Calculated properties

α-cristobalite SiO₂(101) surface with 4.9 single silanol groups per nm², C atom (in C2H5Zn; bonded to 3 H and C) of the adsorbed product of the step O-SiMe3* + ZnEt2 → O-ZnEt* + SiMe3Et (earlier: SiMe3(NMe2) binds at O-H and loses NMe2 as HNMe2), at a coverage of 0.61/nm² by r²SCAN on r²SCAN+rVV10 geometries (remark: the product may have lower forms) => ground-state q_Bader(C) 0.00 e, Bader charge on C in the core-hole state, including the charge of the hole -1.05 e, number of electrons gained by the adsorbate on core-hole formation from Bader analysis, which overestimates the charge transfer 0.10
AlN(0001), with NH2 on three in four of the top Al atoms and NH3 on the rest, C atom (bonded to 3 H and C; one of 2 alike) of intact adsorbed AlMe2(OiPr), coverage 1.00 per nm² by r²SCAN on r²SCAN+rVV10 geometries (remark: the slab has an unscreened polarization field) => ground-state q_Bader(C) 0.01 e, Bader charge on C in the core-hole state, including the charge of the hole -1.09 e, number of electrons gained by the adsorbate on core-hole formation from Bader analysis, which overestimates the charge transfer 0.08
Ir(111), with a quarter layer of O in fcc hollows (2×2), C atom (bonded to O and Mo; one of 4 alike) of intact adsorbed Mo(CO)6, coverage 0.98 per nm² by r²SCAN on r²SCAN+rVV10 geometries (remark: partly dissociated, with a bond stretched by over 18%; at best metastable, as a reacted form is lower; a bond of the surface opens) => ground-state q_Bader(C) 0.91 e, Bader charge on C in the core-hole state, including the charge of the hole 0.28 e, number of electrons gained by the adsorbate on core-hole formation from Bader analysis, which overestimates the charge transfer 0.92, difference between the highest and lowest initial-state C 1s shifts of like atoms 0.28 eV
bare Mo(110) slab, C atom (in C10H14CuO4; bonded to H and 2 C, and to Mo of the surface) of the adsorbed product of the step Cu(acac)2 → Cu(acac)* + acac*, at a coverage of 0.89/nm² by r²SCAN on r²SCAN+rVV10 geometries (remark: the product may have lower forms) => ground-state q_Bader(C) -0.17 e, Bader charge on C in the core-hole state, including the charge of the hole -1.28 e, number of electrons gained by the adsorbate on core-hole formation from Bader analysis, which overestimates the charge transfer 0.87
pristine p(2×2)-reconstructed Si(100) with buckled dimers, C atom (bonded to 3 H and C; one of 3 alike) of intact adsorbed tBuNH2, at a coverage of 0.85/nm² by r²SCAN on r²SCAN+rVV10 geometries => ground-state q_Bader(C) 0.03 e, Bader charge on C in the core-hole state, including the charge of the hole -1.15 e, number of electrons gained by the adsorbate on core-hole formation from Bader analysis, which overestimates the charge transfer 0.16, difference between the highest and lowest initial-state C 1s shifts of like atoms 0.35 eV
(2×2)-O_hcp/Ru(0001) at θ_O = 0.25, C atom (bonded to O and W; one of 3 alike) of intact adsorbed W(CO)6, at a coverage of 0.99/nm² by r²SCAN on r²SCAN+rVV10 geometries (remark: at best metastable, as a reacted form is lower) => ground-state q_Bader(C) 0.94 e, Bader charge on C in the core-hole state, including the charge of the hole 0.26 e, number of electrons gained by the adsorbate on core-hole formation from Bader analysis, which overestimates the charge transfer 0.96
hydroxylated (-111) surface of monoclinic HfO₂ with 2.3 terminal and 2.3 bridging OH groups per nm², C atom (bonded to H and 2 C; one of 3 alike) of intact adsorbed MgCp2, at a coverage of 0.76/nm² by r²SCAN on r²SCAN+rVV10 geometries (remark: partly dissociated, with a bond stretched by over 18%) => ground-state q_Bader(C) -0.04 e, Bader charge on C in the core-hole state, including the charge of the hole -1.24 e, number of electrons gained by the adsorbate on core-hole formation from Bader analysis, which overestimates the charge transfer 0.16, difference between the highest and lowest initial-state C 1s shifts of like atoms 0.13 eV
a-Al₂O₃ functionalized with OH at 7.2 groups/nm², C atom (in CH3; bonded to 3 H, and to Al of the surface) of reacted AlMe3 (split into C2H6Al (on O) and CH3 (on Al)), at a coverage of 0.90/nm² by r²SCAN on r²SCAN+rVV10 geometries (remark: one small patch, and a learned potential made the glass; the surface is metastable, as it has a lower form; other products may be lower) => ground-state q_Bader(C) -0.61 e, Bader charge on C in the core-hole state, including the charge of the hole -1.33 e, number of electrons gained by the adsorbate on core-hole formation from Bader analysis, which overestimates the charge transfer 0.16
clean p(2×2)-reconstructed Si₀.₅Ge₀.₅(100) surface with asymmetric dimers, C atom (in C4H12NSi; bonded to 3 H and Si; one of 2 alike) of reacted SiMe2(NMe2)2 (split into C4H12NSi (on Ge and Si) and C2H6N (on Si)), at a coverage of 0.82/nm² by r²SCAN on r²SCAN+rVV10 geometries (remark: one random arrangement of the alloy; other products may be lower) => ground-state q_Bader(C) -0.69 e, Bader charge on C in the core-hole state, including the charge of the hole -1.40 e, number of electrons gained by the adsorbate on core-hole formation from Bader analysis, which overestimates the charge transfer 0.38, difference between the highest and lowest initial-state C 1s shifts of like atoms 0.05 eV
bare TiN (100) substrate, C atom (bonded to 3 C) of intact adsorbed Pt(MeCp)Me3, at a coverage of 0.86/nm² by r²SCAN on r²SCAN+rVV10 geometries (remark: partly dissociated, with a bond stretched by over 18%) => ground-state q_Bader(C) 0.00 e, Bader charge on C in the core-hole state, including the charge of the hole -1.23 e, number of electrons gained by the adsorbate on core-hole formation from Bader analysis, which overestimates the charge transfer 0.66
4H-carborundum, chlorine-on-carbon substitution complexed with a nitrogen-on-carbon substitution, 4H, q = 0, C site (4 × Si at 1.88–1.90 Å) by r²SCAN => q_Bader(C) for one atom 4.1 Å from the defect center -2.73 e, q_Bader(C) for one atom 4.5 Å from the defect center -2.79 e
bare RuAl (110) substrate, C atom (bonded to O and S, and to 2 Ru of the surface) of intact adsorbed COS, at a coverage of 1.00/nm² by r²SCAN on r²SCAN+rVV10 geometries (remark: at best metastable, as a reacted form is lower) => ground-state q_Bader(C) 0.34 e, Bader charge on C in the core-hole state, including the charge of the hole -0.41 e, number of electrons gained by the adsorbate on core-hole formation from Bader analysis, which overestimates the charge transfer 1.05
bare NiAl(110), C atom (bonded to 2 F, and to Ni of the surface) of intact adsorbed CF2, coverage 1.08 per nm² by r²SCAN on r²SCAN+rVV10 geometries (remark: at best metastable, as a reacted form is lower) => ground-state q_Bader(C) 1.11 e, Bader charge on C in the core-hole state, including the charge of the hole 0.36 e, number of electrons gained by the adsorbate on core-hole formation from Bader analysis, which overestimates the charge transfer 1.20
bare Rh(111), C atom (in C2H6N; bonded to 3 H and N; one of 2 alike) of reacted Ta(NMe2)5 (split into C8H24N4Ta (on Rh) and C2H6N (on Rh)), coverage 1.01 per nm² by r²SCAN on r²SCAN+rVV10 geometries (remark: other products may be lower) => ground-state q_Bader(C) 0.35 e, Bader charge on C in the core-hole state, including the charge of the hole -0.79 e, number of electrons gained by the adsorbate on core-hole formation from Bader analysis, which overestimates the charge transfer 0.66
hydroxylated (-111) surface of monoclinic ZrO₂ with 4.5 bridging OH groups per nm², C atom (in CH3O3S; bonded to 3 H and S) of reacted MeSO3H (split into CH3O3S (on Zr) and H (on O)), at a coverage of 0.75/nm² by r²SCAN on r²SCAN+rVV10 geometries (remark: other products may be lower) => ground-state q_Bader(C) -0.17 e, Bader charge on C in the core-hole state, including the charge of the hole -1.21 e, number of electrons gained by the adsorbate on core-hole formation from Bader analysis, which overestimates the charge transfer 0.12
distorted cubic TaN(100) without adsorbates, C atom (in C3H5O2; bonded to 2 H and 2 C) of reacted EtCOOH (split into C3H5O2 (on Ta) and H (on Ta)), at a coverage of 0.65/nm² by r²SCAN on r²SCAN+rVV10 geometries (remark: the thin slab distorts; the surface is metastable, as it has a lower form; other products may be lower) => ground-state q_Bader(C) 0.01 e
hydroxylated wurtzite ZnO(0001), with 5.6 bridging OH per nm², C atom (in C2H5S; bonded to 3 H and C) of the adsorbed product of the step OH* + EtSH → SEt* + H2O, coverage 0.92 per nm² by r²SCAN on r²SCAN+rVV10 geometries (remark: the slab has an unscreened polarization field; the product may have lower forms) => ground-state q_Bader(C) 0.08 e, Bader charge on C in the core-hole state, including the charge of the hole -1.10 e, number of electrons gained by the adsorbate on core-hole formation from Bader analysis, which overestimates the charge transfer 0.18
NiSi(010) (clean surface, Pnma indexing, b = shortest axis), C atom (bonded to 2 C and O, and to Ni of the surface) of intact adsorbed acetylacetone (enol), at a coverage of 0.89/nm² by r²SCAN on r²SCAN+rVV10 geometries (remark: the thin slab distorts; the surface is metastable, as it has a lower form) => ground-state q_Bader(C) 0.39 e, Bader charge on C in the core-hole state, including the charge of the hole -0.64 e, number of electrons gained by the adsorbate on core-hole formation from Bader analysis, which overestimates the charge transfer 0.80
gaseous triethoxyborane (B(OEt)3), C atom (bonded to 2 H, O and C; one of 3 alike), in the isolated-molecule limit by r²SCAN on r²SCAN+rVV10 geometries => ground-state q_Bader(C) 0.50 e, Bader charge on C in the core-hole state, including the charge of the hole -0.57 e
bare GaAs(110), C atom (bonded to 2 H, C and S) of intact adsorbed EtSH, coverage 0.74 per nm² by r²SCAN on r²SCAN+rVV10 geometries => ground-state q_Bader(C) -0.12 e
β-Si₃N₄(0001) surface with 6.0 NH₂ and 6.0 NH groups per nm², C atom (in C3H12HfN3; bonded to 2 H, N and C) of the adsorbed product of the step N-Hf(NH2)(NEtMe)2* + NH3 → N-Hf(NH2)2(NEtMe)* + HNEtMe (earlier: Hf(NEtMe)4 binds at N-H and loses NEtMe as HNEtMe, then NH3 replaces the grafted group's NEtMe with NH2, releasing HNEtMe), at a coverage of 0.67/nm² by r²SCAN on r²SCAN+rVV10 geometries (remark: the product may have lower forms) => ground-state q_Bader(C) 0.41 e, Bader charge on C in the core-hole state, including the charge of the hole -0.74 e, number of electrons gained by the adsorbate on core-hole formation from Bader analysis, which overestimates the charge transfer 0.12
bare CoSi2(111), ending in a Si-Co-Si trilayer, C atom (in C3H5O; bonded to O and C, and to Co of the surface) of reacted EtCOOH (split into C3H5O (on Co and Si) and OH (on Si)), coverage 0.91 per nm² by r²SCAN on r²SCAN+rVV10 geometries (remark: other products may be lower) => ground-state q_Bader(C) 0.45 e, Bader charge on C in the core-hole state, including the charge of the hole -0.37 e, number of electrons gained by the adsorbate on core-hole formation from Bader analysis, which overestimates the charge transfer 1.11
bare Co(0001) slab, C atom (in C4H4S; bonded to H and 2 C, and to Co of the surface; C-C 1.41 to 1.45 Å, C-surface Co 2.06 Å) of reacted thiophene (rearranged), at a coverage of 1.19/nm² by r²SCAN on r²SCAN+rVV10 geometries (remark: other products may be lower) => ground-state q_Bader(C) -0.11 e, Bader charge on C in the core-hole state, including the charge of the hole -1.24 e, number of electrons gained by the adsorbate on core-hole formation from Bader analysis, which overestimates the charge transfer 0.88